First-principles data

Ba<sub>2</sub>HgAs<sub>2</sub> in Cmc2<sub>1</sub> / r²SCAN+rVV10 / density 6.45 g/cc / energy relative to competing phases -29 meV per atom / atomisation energy per atom 3.35 eV/atom